Computed values

1. Ga$_{2}$Al$_{3}$Sb$_{2}$As$_{3}$ (space group Cm), -0.5% equibiaxial strain in (001): HSE06 largest Ga–ligand distance in the first coordination shell 2.628 Å, strain perpendicular to the (001) plane 0.370 %
2. Al$_{5}$Rh$_{4}$Ni (space group P4/m): r²SCAN average DOS within approximately ±0.2 eV of the Fermi level 0.386 states/eV per atom
3. V2W (space group C2/m): PBEsol B$_{0}$ 235 GPa
4. Zn$_{4}$CdS$_{3}$Te$_{2}$ (space group R3m), external pressure of 2 GPa: r²SCAN average volume per atom 23.5 A^3/atom
5. BAl4Sb3As2 (space group R3m): WC average DOS within approximately ±0.2 eV of the Fermi level 0.054 states/eV per atom
6. MgS (space group P4$_{2}$/mnm), external pressure of 6 GPa: PBEsol average lattice thermal conductivity at 300 K 32.27 W/(m·K), lattice thermal conductivity (κ$_{xx}$ + κ$_{yy}$ + κ$_{zz}$)/3 at 300 K with one isotope per element 34.35 W/(m·K)
7. Sn$_{2}$Cu$_{3}$Rh$_{6}$Si (space group Immm): PBEsol average DOS within approximately ±0.4 eV of the Fermi level 0.498 states/eV per atom, G$_{H}$ 73.98 GPa, Young's modulus E in the Hill approximation 199.3 GPa, max. Γ phonon freq. (computed cell) 316.9 cm⁻¹, ΔH$_{mix}$ relative to Rh$_{2}$CuSi (Fm$\bar{3}$m) and Rh$_{2}$CuSn (Fm$\bar{3}$m) -0.180 meV per atom, ν (Hill average) 0.347
8. V$_{2}$TaSiC$_{4}$ (space group P3m1), external pressure of 4.5 GPa: HSE06 (remark: without LO-TO splitting) highest-frequency Γ mode without LO–TO splitting 766 cm⁻¹
9. Zn$_{3}$Mg$_{4}$O$_{7}$ (space group I4/mmm): PBEsol B$_{0}$ 172 GPa
10. RbBrCl2 (space group R-3m): PET-MAD-S 1.6 (machine-learned potential) frequency of the lowest Γ-point optical mode (negative values denote imaginary frequencies) 58.37 cm⁻¹
11. VTiRh6 (space group P4/mmm): PBEsol frequency of the lowest Γ-point optical mode (negative values denote imaginary frequencies) 117.3 cm⁻¹, phonon-induced electrical resistivity parallel to the basal plane at 300 K 9.757 μΩ-cm, 300 K lattice-scattering resistivity along c 9.908 μΩ-cm, EPC constant λ 0.291, average distance an electron travels between collisions at 300 K 9.604 nm
12. ordered Ga$_{0.75}$Al$_{0.25}$P (space group P$\bar{4}$3m): GFN1-xTB (tight binding) average volume per atom 22.2 A^3/atom
13. cubic BAs, +3% strain applied along the [001] axis: HISS frequency of the lowest Γ-point optical mode (negative values denote imaginary frequencies) 726.4 cm⁻¹
14. ScSi$_{2}$NbO$_{8}$ (space group I$\bar{4}$m2): r²SCAN (remark: without LO-TO splitting) highest-frequency Γ mode without LO–TO splitting 1046 cm⁻¹
15. Ca$_{2}$NBr (space group R3m): LDA calculated band gap E$_{g}$ 2.42 eV
16. TiHfSi (space group P4/nmm): PBEsol+DMFT largest lasting magnetic moment of any d shell in the paramagnetic regime 0.268 μ_B, largest instantaneous d-electron local moment 1.654 μ_B, quasiparticle mass enhancement factor m*/m$_{b}$ 1.219
17. ZnCu$_{2}$GeTe$_{4}$ (space group I$\bar{4}$), -1.5% equibiaxial strain in (001): optPBE-vdW frequency of the lowest Γ-point optical mode (negative values denote imaginary frequencies) 47.91 cm⁻¹
18. ordered Zn$_{0.5}$Hg$_{0.5}$Se (space group Cm): PET-MAD-S 1.6 (machine-learned potential) average volume per atom 26.0 A^3/atom
19. Al$_{5}$N$_{2}$PAs$_{2}$ (space group Cm): HISS+SOC (remark: doubtful) CBM effective mass 0.31 m_0
20. RuNa$_{2}$Cl$_{6}$ (space group R$\bar{3}$), constrained to the Na$_{2}$RuBr$_{6}$ lattice: r²SCAN+rVV10 (remark: doubtful: the run may have ended in a false, metastable or unconverged electronic or spin state) average DOS within approximately ±0.2 eV of the Fermi level 0.574 states/eV per atom, spin polarization ratio near the Fermi energy -100 %
21. Sn$_{2}$In$_{7}$ (space group P$\bar{3}$1m): r²SCAN average volume per atom 26.5 A^3/atom
22. Sn3GeS6Se2 (space group P3m1): rVV10 E$_{form}$ -0.37 eV per atom
23. Ni$_{4}$HfMg (space group F$\bar{4}$3m): MACE-MPA-0 (machine-learned potential) longitudinal wave velocity of the polycrystalline aggregate 5.378 km s⁻¹, transverse wave speed c$_{T}$ in a polycrystalline solid 2.849 km s⁻¹, Θ$_{D}$ (elastic) 400.0 K
24. AlGa$_{2}$AsSeS$_{2}$ (space group Cm): PET-OMAD-S (machine-learned potential) average volume per atom 22.6 A^3/atom
25. Ga$_{3}$AlCa (space group I$\bar{4}$m2): WC average DOS within approximately ±0.2 eV of the Fermi level 0.259 states/eV per atom
26. La$_{6}$P$_{2}$SeS$_{3}$ (space group C2): PBEsol calculated band gap E$_{g}$ 0.00 eV
27. ZrAuIn (space group F-43m), -2.25% biaxial strain in the (111) plane: vdW-DF3-opt2 average volume per atom 21.8 A^3/atom
28. In$_{3}$AgRh$_{2}$ (space group P4/mmm): r²SCAN mass density 10.37 g/cc, mean nearest-neighbour (NN) spacing 2.807 Å, cell parameter a 3.169 Å, unit cell dimension c 10.50 Å, average distance from the In site to its 14 nearest neighbors 3.031 Å
29. ZrAs2O6F2 (space group P-3m1): HSE06+D3 (remark: without LO-TO splitting) highest-frequency Γ mode without LO–TO splitting 1047 cm⁻¹
30. cubic ZrO2 (space group Fm-3m): AM05 (remark: doubtful: it includes the strain energy of another functional's geometry) relative energy vs. the P21/c polymorph 56.18 meV per atom
31. Sr$_{2}$Ba$_{2}$SSe$_{3}$ (space group Pmmm): r²SCAN+D3(BJ)-ATM ⟨ε$_{∞}$⟩ 4.666, long-wavelength index of refraction (isotropic average) 2.160
32. Sn$_{2}$YZn (space group I4/mmm): PET-OMat-S (machine-learned potential) B$_{0}$ 60 GPa